Relaxed structures from a DFT study of these cases, among others:
- a bilayer of ZrSSe (S-Zr-Se from the bottom) in AbC AbC stacking; sites lettered from the bottom, anions in capitals
- a bilayer of ZrSSe (S-Zr-Se from the bottom) in AbC BcA stacking; sites lettered from the bottom, anions in capitals
- a bilayer of ZrSSe (S-Zr-Se from the bottom) midway between AbC AbC and AbC BcA stacking; sites lettered from the bottom, anions in capitals
- a bilayer of ZrSSe (S-Zr-Se from the bottom) in AbC CaB stacking; sites lettered from the bottom, anions in capitals
- a bilayer of ZrSSe (S-Zr-Se from the bottom) sliding from AbC AbC to AbC BcA stacking; sites lettered from the bottom, anions in capitals
- a bilayer of ZrSSe (S-Zr-Se from the bottom) with its upper layer shifted 1/6 of the cell's long diagonal from AbC CaB stacking; sites lettered from the bottom, anions in capitals
- a bilayer of ZrSSe (S-Zr-Se from the bottom) with its upper layer shifted 5/12 of the cell's long diagonal from AbC CaB stacking; sites lettered from the bottom, anions in capitals
- a bilayer of ZrSSe (S-Zr-Se from the bottom) with its upper layer shifted 7/12 of the cell's long diagonal from AbC CaB stacking; sites lettered from the bottom, anions in capitals

They can include metastable forms, forms that only their symmetry keeps from distorting, and reference structures, such as a clean host or a free molecule. Many lattices were held, and may come from another functional.

A free-standing sheet (2 S, 2 Se and 2 Zr atoms), relaxed in r2SCAN+rVV10:
6
Lattice="3.2329 -1.8665 0 3.2329 1.8665 0 0 0 24" pbc="T T F"
S 0 0 7.176
Zr 2.155 0 8.564
Se 4.311 0 10.183
S 4.311 0 13.817
Zr 0 0 15.204
Se 2.155 0 16.824

A free-standing sheet (2 S, 2 Se and 2 Zr atoms), relaxed in r2SCAN+rVV10 with the layers' lateral shift held:
6
Lattice="3.2329 -1.8665 0 3.2329 1.8665 0 0 0 24" pbc="T T F"
S 0.001 0 7.296
Zr 2.159 0 8.684
Se 4.306 0 10.303
S 5.392 0 13.696
Zr 1.075 0 15.084
Se 3.232 0 16.704

A free-standing sheet (2 S, 2 Se and 2 Zr atoms), relaxed in r2SCAN+rVV10:
6
Lattice="3.2329 -1.8665 0 3.2329 1.8665 0 0 0 24" pbc="T T F"
S 0 0 7.466
Zr 2.155 0 8.854
Se 4.311 0 10.474
S 0 0 13.525
Zr 2.155 0 14.914
Se 4.311 0 16.534

A free-standing sheet (2 S, 2 Se and 2 Zr atoms), relaxed in r2SCAN+rVV10 with the layers' lateral shift held:
6
Lattice="3.2329 -1.8665 0 3.2329 1.8665 0 0 0 24" pbc="T T F"
S 6.465 0 7.432
Zr 2.154 0 8.821
Se 4.313 0 10.44
S 0.537 0 13.559
Zr 2.694 0 14.948
Se 4.851 0 16.568

A free-standing sheet (2 S, 2 Se and 2 Zr atoms), relaxed in r2SCAN+rVV10 with the layers' lateral shift held:
6
Lattice="3.2329 -1.8665 0 3.2329 1.8665 0 0 0 24" pbc="T T F"
S 0 0 7.388
Zr 2.155 0 8.776
Se 4.312 0 10.396
S 1.077 0 13.604
Zr 3.232 0 14.992
Se 5.39 0 16.612

A free-standing sheet (2 S, 2 Se and 2 Zr atoms), relaxed in r2SCAN+rVV10 with the layers' lateral shift held:
6
Lattice="3.2329 -1.8665 0 3.2329 1.8665 0 0 0 24" pbc="T T F"
S 0 0 7.384
Zr 2.156 0 8.772
Se 4.31 0 10.392
S 1.617 0 13.608
Zr 3.77 0 14.996
Se 5.927 0 16.616

A free-standing sheet (2 S, 2 Se and 2 Zr atoms), relaxed in r2SCAN+rVV10:
6
Lattice="3.2329 -1.8665 0 3.2329 1.8665 0 0 0 24" pbc="T T F"
S 0 0 7.397
Zr 2.155 0 8.784
Se 4.311 0 10.405
S 2.155 0 13.596
Zr 4.311 0 14.983
Se 0 0 16.603

A free-standing sheet (2 S, 2 Se and 2 Zr atoms), relaxed in r2SCAN+rVV10 with the layers' lateral shift held:
6
Lattice="3.2329 -1.8665 0 3.2329 1.8665 0 0 0 24" pbc="T T F"
S 6.465 0 7.281
Zr 2.153 0 8.669
Se 4.314 0 10.289
S 3.23 0 13.711
Zr 5.391 0 15.099
Se 1.078 0 16.719

A free-standing sheet (2 S, 2 Se and 2 Zr atoms), relaxed in rev-vdW-DF2:
6
Lattice="3.2154 -1.8564 0 3.2154 1.8564 0 0 0 24" pbc="T T F"
S 0 0 7.194
Zr 2.144 0 8.594
Se 4.287 0 10.238
S 4.287 0 13.761
Zr 0 0 15.16
Se 2.144 0 16.805

A free-standing sheet (2 S, 2 Se and 2 Zr atoms), relaxed in rev-vdW-DF2 with the layers' lateral shift held:
6
Lattice="3.2154 -1.8564 0 3.2154 1.8564 0 0 0 24" pbc="T T F"
S 0.001 0 7.311
Zr 2.147 0 8.711
Se 4.283 0 10.355
S 5.363 0 13.643
Zr 1.07 0 15.044
Se 3.214 0 16.689

A free-standing sheet (2 S, 2 Se and 2 Zr atoms), relaxed in rev-vdW-DF2:
6
Lattice="3.2154 -1.8564 0 3.2154 1.8564 0 0 0 24" pbc="T T F"
S 0 0 7.478
Zr 2.144 0 8.878
Se 4.287 0 10.524
S 0 0 13.474
Zr 2.144 0 14.877
Se 4.287 0 16.522

A free-standing sheet (2 S, 2 Se and 2 Zr atoms), relaxed in rev-vdW-DF2 with the layers' lateral shift held:
6
Lattice="3.2154 -1.8564 0 3.2154 1.8564 0 0 0 24" pbc="T T F"
S 6.43 0 7.443
Zr 2.141 0 8.842
Se 4.29 0 10.488
S 0.534 0 13.51
Zr 2.679 0 14.913
Se 4.826 0 16.558

A free-standing sheet (2 S, 2 Se and 2 Zr atoms), relaxed in rev-vdW-DF2 with the layers' lateral shift held:
6
Lattice="3.2154 -1.8564 0 3.2154 1.8564 0 0 0 24" pbc="T T F"
S 0 0 7.397
Zr 2.143 0 8.796
Se 4.289 0 10.442
S 1.071 0 13.557
Zr 3.214 0 14.958
Se 5.361 0 16.603

A free-standing sheet (2 S, 2 Se and 2 Zr atoms), relaxed in rev-vdW-DF2 with the layers' lateral shift held:
6
Lattice="3.2154 -1.8564 0 3.2154 1.8564 0 0 0 24" pbc="T T F"
S 0 0 7.387
Zr 2.144 0 8.786
Se 4.287 0 10.432
S 1.609 0 13.568
Zr 3.75 0 14.968
Se 5.896 0 16.613

A free-standing sheet (2 S, 2 Se and 2 Zr atoms), relaxed in rev-vdW-DF2:
6
Lattice="3.2154 -1.8564 0 3.2154 1.8564 0 0 0 24" pbc="T T F"
S 0 0 7.4
Zr 2.144 0 8.798
Se 4.287 0 10.445
S 2.144 0 13.555
Zr 4.287 0 14.955
Se 0 0 16.6

A free-standing sheet (2 S, 2 Se and 2 Zr atoms), relaxed in rev-vdW-DF2 with the layers' lateral shift held:
6
Lattice="3.2154 -1.8564 0 3.2154 1.8564 0 0 0 24" pbc="T T F"
S 6.43 0 7.292
Zr 2.141 0 8.691
Se 4.291 0 10.336
S 3.212 0 13.663
Zr 5.363 0 15.063
Se 1.072 0 16.708

A free-standing sheet (2 S, 2 Se and 2 Zr atoms), relaxed in optB86b-vdW:
6
Lattice="3.2112 -1.854 0 3.2112 1.854 0 0 0 24" pbc="T T F"
S 0 0 7.189
Zr 2.141 0 8.591
Se 4.282 0 10.237
S 4.282 0 13.762
Zr 0 0 15.164
Se 2.141 0 16.811

A free-standing sheet (2 S, 2 Se and 2 Zr atoms), relaxed in optB86b-vdW with the layers' lateral shift held:
6
Lattice="3.2112 -1.854 0 3.2112 1.854 0 0 0 24" pbc="T T F"
S 0.001 0 7.304
Zr 2.144 0 8.706
Se 4.277 0 10.352
S 5.356 0 13.646
Zr 1.068 0 15.049
Se 3.21 0 16.696

A free-standing sheet (2 S, 2 Se and 2 Zr atoms), relaxed in optB86b-vdW:
6
Lattice="3.2112 -1.854 0 3.2112 1.854 0 0 0 24" pbc="T T F"
S 0 0 7.471
Zr 2.141 0 8.873
Se 4.282 0 10.521
S 0 0 13.477
Zr 2.141 0 14.883
Se 4.282 0 16.529

A free-standing sheet (2 S, 2 Se and 2 Zr atoms), relaxed in optB86b-vdW with the layers' lateral shift held:
6
Lattice="3.2112 -1.854 0 3.2112 1.854 0 0 0 24" pbc="T T F"
S 6.422 0 7.435
Zr 2.139 0 8.837
Se 4.284 0 10.485
S 0.534 0 13.514
Zr 2.675 0 14.918
Se 4.819 0 16.565

A free-standing sheet (2 S, 2 Se and 2 Zr atoms), relaxed in optB86b-vdW with the layers' lateral shift held:
6
Lattice="3.2112 -1.854 0 3.2112 1.854 0 0 0 24" pbc="T T F"
S 0 0 7.389
Zr 2.14 0 8.791
Se 4.283 0 10.439
S 1.07 0 13.56
Zr 3.21 0 14.964
Se 5.354 0 16.611

A free-standing sheet (2 S, 2 Se and 2 Zr atoms), relaxed in optB86b-vdW with the layers' lateral shift held:
6
Lattice="3.2112 -1.854 0 3.2112 1.854 0 0 0 24" pbc="T T F"
S 0 0 7.379
Zr 2.141 0 8.781
Se 4.281 0 10.429
S 1.607 0 13.571
Zr 3.745 0 14.974
Se 5.888 0 16.62

A free-standing sheet (2 S, 2 Se and 2 Zr atoms), relaxed in optB86b-vdW:
6
Lattice="3.2112 -1.854 0 3.2112 1.854 0 0 0 24" pbc="T T F"
S 0 0 7.391
Zr 2.141 0 8.792
Se 4.282 0 10.44
S 2.141 0 13.56
Zr 4.282 0 14.962
Se 0 0 16.609

A free-standing sheet (2 S, 2 Se and 2 Zr atoms), relaxed in optB86b-vdW with the layers' lateral shift held:
6
Lattice="3.2112 -1.854 0 3.2112 1.854 0 0 0 24" pbc="T T F"
S 6.421 0 7.285
Zr 2.138 0 8.688
Se 4.285 0 10.334
S 3.208 0 13.665
Zr 5.356 0 15.068
Se 1.07 0 16.715

A free-standing sheet (2 S, 2 Se and 2 Zr atoms), relaxed in LDA:
6
Lattice="3.1673 -1.8286 0 3.1673 1.8286 0 0 0 24" pbc="T T F"
S 0 0 7.29
Zr 2.112 0 8.678
Se 4.223 0 10.307
S 4.223 0 13.691
Zr 0 0 15.081
Se 2.112 0 16.71

A free-standing sheet (2 S, 2 Se and 2 Zr atoms), relaxed in LDA with the layers' lateral shift held:
6
Lattice="3.1673 -1.8286 0 3.1673 1.8286 0 0 0 24" pbc="T T F"
S 0.001 0 7.407
Zr 2.113 0 8.795
Se 4.221 0 10.425
S 5.281 0 13.573
Zr 1.054 0 14.964
Se 3.166 0 16.593

A free-standing sheet (2 S, 2 Se and 2 Zr atoms), relaxed in LDA:
6
Lattice="3.1673 -1.8286 0 3.1673 1.8286 0 0 0 24" pbc="T T F"
S 0 0 7.582
Zr 2.112 0 8.969
Se 4.223 0 10.602
S 0 0 13.394
Zr 2.112 0 14.791
Se 4.223 0 16.419

A free-standing sheet (2 S, 2 Se and 2 Zr atoms), relaxed in LDA with the layers' lateral shift held:
6
Lattice="3.1673 -1.8286 0 3.1673 1.8286 0 0 0 24" pbc="T T F"
S 6.334 0 7.545
Zr 2.11 0 8.933
Se 4.226 0 10.565
S 0.527 0 13.432
Zr 2.637 0 14.827
Se 4.754 0 16.455

A free-standing sheet (2 S, 2 Se and 2 Zr atoms), relaxed in LDA with the layers' lateral shift held:
6
Lattice="3.1673 -1.8286 0 3.1673 1.8286 0 0 0 24" pbc="T T F"
S 0 0 7.493
Zr 2.11 0 8.88
Se 4.225 0 10.512
S 1.056 0 13.486
Zr 3.165 0 14.879
Se 5.282 0 16.508

A free-standing sheet (2 S, 2 Se and 2 Zr atoms), relaxed in LDA with the layers' lateral shift held:
6
Lattice="3.1673 -1.8286 0 3.1673 1.8286 0 0 0 24" pbc="T T F"
S 0 0 7.476
Zr 2.111 0 8.863
Se 4.223 0 10.495
S 1.584 0 13.504
Zr 3.693 0 14.896
Se 5.808 0 16.524

A free-standing sheet (2 S, 2 Se and 2 Zr atoms), relaxed in LDA:
6
Lattice="3.1673 -1.8286 0 3.1673 1.8286 0 0 0 24" pbc="T T F"
S 0 0 7.483
Zr 2.112 0 8.87
Se 4.223 0 10.503
S 2.112 0 13.497
Zr 4.223 0 14.888
Se 0 0 16.517

A free-standing sheet (2 S, 2 Se and 2 Zr atoms), relaxed in LDA with the layers' lateral shift held:
6
Lattice="3.1673 -1.8286 0 3.1673 1.8286 0 0 0 24" pbc="T T F"
S 0 0 7.381
Zr 2.111 0 8.769
Se 4.224 0 10.399
S 3.165 0 13.599
Zr 5.282 0 14.99
Se 1.054 0 16.619

A free-standing sheet (2 S, 2 Se and 2 Zr atoms), relaxed in r2SCAN+rVV10 with the layers' lateral shift held:
6
Lattice="3.2329 -1.8665 0 3.2329 1.8665 0 0 0 24" pbc="T T F"
S 3.233 1.865 7.35
Zr 2.155 -0.002 8.738
Se 4.311 0.004 10.358
S 1.078 0.463 13.642
Zr 3.232 0.468 15.03
Se 5.389 0.469 16.65
